DFT results

When 4H-SiC co-doped with Al (10^20.1 cm⁻³) and N (10^19 cm⁻³) and grown at 1600 °C with an anion share of 0.7 is calculated with VASP (PBEsol with hybrid band edges), the log10 of the holes per cm³ is 16.85, the log10 of the compensating charge per cm³ is 18.74 and the supersaturation is 0.400 eV.
When tantalum-doped WS2 with a dopant concentration of 10^20.5 cm⁻³, grown at 900 °C and anion share 0.6 is calculated with our DFT code (r²SCAN), the log10 of the holes per cm³ is 20.50, the log10 of the solubility per cm³ is 20.69 and the supersaturation is -0.124 eV.